[r²SCAN with semicore states] amorphous In-Ga oxide (In:Ga = 1:5), O atom (bonded to 1 In and 2 Ga at 1.84 to 2.24 Å), defect-free, quenched sample 8 (remark: such values missed their lab check; a learned potential made the glass): quadrupole coupling C_Q of ¹⁷O = 5.54 MHz
[r²SCAN with semicore states] amorphous Ga-Zn-O with Ga:Zn = 5:1, O atom (bonded to 3 Ga at 1.85 to 1.91 Å), quenched sample no. 8, free of defects (remark: such values missed their lab check; a learned potential made the glass): quadrupole coupling C_Q of ¹⁷O = 6.41 MHz
[HSE06 on r²SCAN geometries] a-In–Ga–Zn–O with cation ratio In:Ga:Zn = 2:3:1, O atom (bonded to 1 In, 1 Ga and 1 Zn; to 1 In, 2 Ga and 1 Zn without the defect; 2.88 Å from the defect) at interstitial H (charge -1; as a hydroxyl; nearest metals Ga at 2.4 Å, Ga at 2.8 Å, Zn at 2.8 Å, In at 2.9 Å and In at 3.1 Å) (remark: such values missed their lab check; a learned potential made the glass; it may ionize in a larger cell; metals trap two of the electrons, and in HSE06 such forms are almost never as stable as charge +1; includes a lasting rearrangement of the glass): quadrupole coupling C_Q of ¹⁷O = 5.54 MHz
[r2SCAN] amorphous In-Ga-O with In:Ga = 2:1, O atom (bonded to 2 In and 1 Ga; 3.68 Å from the defect) at an O vacancy holding two H (charge +2; as one H on metal and a hydroxyl; the missing O was bonded to 2 In and 1 Ga; nearest metals Ga at 1.9 Å, In at 2.2 Å, In at 2.2 Å, In at 3.4 Å and In at 3.7 Å) (remark: such values missed their lab check; a learned potential made the glass): quadrupole coupling C_Q of ¹⁷O = 5.81 MHz, field-gradient asymmetry η = 0.50
[HSE06 on r²SCAN geometries] a-In–Ga–Zn–O with cation ratio In:Ga:Zn = 1:4:1, O atom (bonded to 1 In, 1 Ga and 1 Zn; 3.33 Å from the defect) at an O vacancy holding one H (charge +1; as H on metal; the missing O was bonded to 1 In and 2 Ga; nearest metals Ga at 2.1 Å, In at 2.5 Å, Ga at 2.6 Å, Ga at 3.2 Å and Ga at 3.4 Å) (remark: such values missed their lab check; a learned potential made the glass): quadrupole coupling C_Q of ¹⁷O = -4.25 MHz
[r2SCAN] a-In–Ga–Zn–O with cation ratio In:Ga:Zn = 2:1:2, O atom (bonded to 2 In, 1 Ga and 1 Zn; 3.18 Å from the defect) at an O vacancy (charge 0; the missing O was bonded to 2 In and 1 Zn; nearest metals In at 1.7 Å, In at 1.9 Å, Zn at 2.0 Å, Zn at 2.9 Å and Ga at 3.6 Å) (remark: such values missed their lab check; a learned potential made the glass): quadrupole coupling C_Q of ¹⁷O = 3.24 MHz, field-gradient asymmetry η = 0.67
[HSE06 on r²SCAN geometries] amorphous Ga-Zn-O with Ga:Zn = 1:1, O atom (bonded to 3 Ga; 2.92 Å from the defect) at interstitial H (charge -1; as a hydroxyl; nearest metals Zn at 2.4 Å, Ga at 2.5 Å, Ga at 2.6 Å, Zn at 2.6 Å and Ga at 2.9 Å) (remark: such values missed their lab check; a learned potential made the glass; metals trap two of the electrons): quadrupole coupling C_Q of ¹⁷O = 5.60 MHz
[HSE06 on r²SCAN geometries] amorphous In-Ga-Zn oxide (In:Ga:Zn = 1:1:2), O atom (of a hydroxyl; neighbours In at 2.18 Å (which has 6 O), In at 2.19 Å (6 O); H at 0.967 Å; 0.97 Å from the defect) at an O vacancy holding two H (charge +2; as one H on metal and a hydroxyl; the missing O was bonded to 1 Ga and 2 Zn; nearest metals Ga at 1.9 Å, Zn at 2.0 Å, Zn at 2.5 Å, Ga at 3.3 Å and Zn at 3.4 Å) (remark: such values missed their lab check; a learned potential made the glass): quadrupole coupling C_Q of ¹⁷O = -6.86 MHz, field-gradient asymmetry η = 0.70
[HSE06 on r²SCAN geometries] amorphous In-Zn-O with In:Zn = 1:1, O atom (bonded to 3 In and 1 Zn; 3.46 Å from the defect) at an O vacancy (charge 0; the missing O was bonded to 1 In and 2 Zn; nearest metals In at 1.2 Å, Zn at 1.8 Å, Zn at 1.8 Å, In at 3.4 Å and Zn at 3.5 Å) (remark: such values missed their lab check; a learned potential made the glass): quadrupole coupling C_Q of ¹⁷O = -2.76 MHz
[HSE06 on r²SCAN geometries] amorphous In-Ga-O with In:Ga = 1:2, O atom (bonded to 3 In and 1 Ga; 3.05 Å from the defect) at an O vacancy holding one H (charge -1; as H on metal; the missing O was bonded to 2 In and 1 Ga; nearest metals In at 1.9 Å, In at 1.9 Å, Ga at 1.9 Å, In at 3.3 Å and Ga at 3.5 Å) (remark: such values missed their lab check; a learned potential made the glass; metals trap two of the electrons, and in HSE06 such forms are almost never as stable as charge +1): quadrupole coupling C_Q of ¹⁷O = 2.74 MHz
[LAK on r²SCAN geometries] amorphous Ga-Zn-O with Ga:Zn = 2:1, O atom (bonded to 3 Ga; 3.64 Å from the defect) (the higher in coupling of 2 such) at interstitial H (charge +1; as a hydroxyl; nearest metals Ga at 2.3 Å, Ga at 2.4 Å, Ga at 2.6 Å, Ga at 3.3 Å and Ga at 3.3 Å) (remark: such values missed their lab check; a learned potential made the glass): quadrupole coupling C_Q of ¹⁷O = 4.55 MHz
[r2SCAN] amorphous phase of InGaZnO4 (3 K/ps quench), O atom (bonded to 2 In and 1 Zn; to 3 In and 1 Zn without the defect; 3.92 Å from the defect) at an O vacancy (charge +2; the missing O was bonded to 2 In and 1 Ga; nearest metals In at 2.0 Å, Ga at 2.1 Å, Ga at 2.5 Å, In at 2.7 Å and Ga at 3.3 Å) (remark: such values missed their lab check; a learned potential made the glass; the sign means little, as η is near 1): quadrupole coupling C_Q of ¹⁷O = -3.32 MHz, field-gradient asymmetry η = 0.95
[r2SCAN] amorphous In2O3, O atom (bonded to 4 In; 3.77 Å from the defect) at interstitial H (charge -1; as H on metal; nearest metals In at 1.9 Å, In at 2.0 Å, In at 2.8 Å, In at 3.0 Å and In at 3.3 Å) (remark: such values missed their lab check; a learned potential made the glass; usually not the lowest form at this charge): quadrupole coupling C_Q of ¹⁷O = 1.99 MHz, field-gradient asymmetry η = 0.61
[r²SCAN with semicore states] Ga2O3 in the amorphous phase, O atom (bonded to 3 Ga at 1.83 to 1.91 Å), quenched sample no. 7, free of defects (remark: such values missed their lab check; a learned potential made the glass): quadrupole coupling C_Q of ¹⁷O = 5.04 MHz
[HSE06 on r²SCAN geometries] a-In–Ga–Zn–O with cation ratio In:Ga:Zn = 1:3:6, O atom (bonded to 2 In and 2 Zn; 2.38 Å from the defect) at an O vacancy holding two H (charge +2; as one H on metal and a hydroxyl; the missing O was bonded to 1 Ga and 3 Zn; nearest metals Ga at 1.6 Å, Zn at 2.1 Å, Zn at 2.1 Å, Zn at 2.6 Å and In at 3.4 Å) (remark: such values missed their lab check; a learned potential made the glass): quadrupole coupling C_Q of ¹⁷O = 1.90 MHz
[LAK on r²SCAN geometries] a-In–Ga–Zn–O with cation ratio In:Ga:Zn = 3:1:1, O atom (bonded to 2 In and 1 Zn; 3.80 Å from the defect) at an O vacancy (charge +2; the missing O was bonded to 2 In and 1 Ga; nearest metals Ga at 1.7 Å, In at 2.1 Å, In at 2.3 Å, In at 3.2 Å and Ga at 3.3 Å) (remark: such values missed their lab check; a learned potential made the glass): quadrupole coupling C_Q of ¹⁷O = 4.53 MHz
[r2SCAN] amorphous In-Zn-O with In:Zn = 5:1, O atom (bonded to 2 In and 2 Zn; 3.31 Å from the defect) at an O vacancy (charge +2; the missing O was bonded to 2 In and 1 Zn; nearest metals Zn at 2.3 Å, In at 2.3 Å, In at 2.5 Å, Zn at 3.0 Å and Zn at 3.1 Å) (remark: such values missed their lab check; a learned potential made the glass): quadrupole coupling C_Q of ¹⁷O = 2.54 MHz, field-gradient asymmetry η = 0.86
[LAK on r²SCAN geometries] amorphous In-Ga-O with In:Ga = 1:1, O atom (bonded to 3 In at 2.05 to 2.13 Å), quenched sample no. 7, free of defects (remark: such values missed their lab check; a learned potential made the glass): quadrupole coupling C_Q of ¹⁷O = 4.64 MHz
[LAK on r²SCAN geometries] a-In–Ga–Zn–O with cation ratio In:Ga:Zn = 5:1:6, O atom (bonded to 1 In and 3 Zn; 2.37 Å from the defect) at an O vacancy with one H 2.1 Å away (charge -1; as H on metal; the missing O was bonded to 2 In and 2 Zn; the metals nearest to the vacant site are In at 1.4 Å, Zn at 2.2 Å, Zn at 2.6 Å, Zn at 2.7 Å and In at 2.7 Å) (remark: such values missed their lab check; a learned potential made the glass; the structure isn't a minimum in HSE06; it may ionize in a larger cell; metals trap two of the electrons, and in HSE06 such forms are almost never as stable as charge +1; the sign means little, as η is near 1): quadrupole coupling C_Q of ¹⁷O = 3.19 MHz
[HSE06 on r²SCAN geometries] amorphous Ga-Zn oxide (Ga:Zn = 1:2), O atom (bonded to 4 Zn; 2.80 Å from the defect) at an O vacancy holding one H (charge +1; as H on metal; the missing O was bonded to 1 Ga and 3 Zn; nearest metals Ga at 1.9 Å, Zn at 2.0 Å, Zn at 2.5 Å, Zn at 2.6 Å and Zn at 3.5 Å) (remark: such values missed their lab check; a learned potential made the glass): quadrupole coupling C_Q of ¹⁷O = -1.89 MHz
[HSE06 on r²SCAN geometries] amorphous In-Ga-Zn oxide (In:Ga:Zn = 1:2:1), O atom (bonded to 3 In and 1 Zn; 3.13 Å from the defect) at an O vacancy with one H 3.3 Å away (charge -1; as H on metal; the missing O was bonded to 2 Ga and 1 Zn; the metals nearest to the vacant site are In at 1.5 Å, Ga at 1.8 Å, Zn at 2.1 Å, In at 3.2 Å and Ga at 3.3 Å) (remark: such values missed their lab check; a learned potential made the glass; metals trap two of the electrons, and in HSE06 such forms are almost never as stable as charge +1): quadrupole coupling C_Q of ¹⁷O = 4.09 MHz
[LAK on r²SCAN geometries] amorphous Ga-Zn-O with Ga:Zn = 1:5, O atom (bonded to 1 Ga and 2 Zn; 3.08 Å from the defect) at an O vacancy holding one H (charge -1; as H on metal; the missing O was bonded to 1 Ga and 3 Zn; nearest metals Ga at 1.7 Å, Zn at 1.8 Å, Zn at 2.3 Å, Zn at 2.6 Å and Zn at 3.1 Å) (remark: such values missed their lab check; a learned potential made the glass; it may ionize in a larger cell; metals trap two of the electrons, and in HSE06 such forms are almost never as stable as charge +1): quadrupole coupling C_Q of ¹⁷O = -5.12 MHz
[HSE06 on r²SCAN geometries] amorphous In-Ga-Zn oxide (In:Ga:Zn = 3:2:1), O atom (neighbours Ga at 1.83 Å (which has 4 O), Zn at 2.07 Å (5 O), In at 2.20 Å (6 O), Ga at 2.32 Å (5 O); 2.97 Å from the defect) at interstitial H (charge -1; as H on metal; nearest metals Ga at 1.6 Å, Ga at 2.9 Å, In at 3.0 Å, Zn at 3.5 Å and Ga at 3.5 Å) (remark: such values missed their lab check; a learned potential made the glass; usually not the lowest form at this charge): quadrupole coupling C_Q of ¹⁷O = -2.70 MHz, field-gradient asymmetry η = 0.09
[r2SCAN] amorphous In-Zn oxide (In:Zn = 2:1), O atom (bonded to 2 In and 2 Zn; 2.97 Å from the defect) at interstitial H (charge -1; as H on metal; nearest metals In at 1.8 Å, In at 1.9 Å, Zn at 2.9 Å, In at 3.0 Å and In at 3.2 Å) (remark: such values missed their lab check; a learned potential made the glass; usually not the lowest form at this charge): quadrupole coupling C_Q of ¹⁷O = -2.26 MHz, field-gradient asymmetry η = 0.47
[r2SCAN] a-In–Ga–Zn–O with cation ratio In:Ga:Zn = 2:1:3, O atom (bonded to 2 In and 2 Zn; 3.18 Å from the defect) at an O vacancy holding one H (charge -1; as H on metal; the missing O was bonded to 1 Ga and 3 Zn; nearest metals Ga at 1.8 Å, Zn at 1.9 Å, Zn at 2.5 Å, Zn at 2.9 Å and Zn at 3.3 Å) (remark: such values missed their lab check; a learned potential made the glass; it may ionize in a larger cell; metals trap two of the electrons, and in HSE06 such forms are almost never as stable as charge +1): quadrupole coupling C_Q of ¹⁷O = 1.52 MHz, field-gradient asymmetry η = 0.55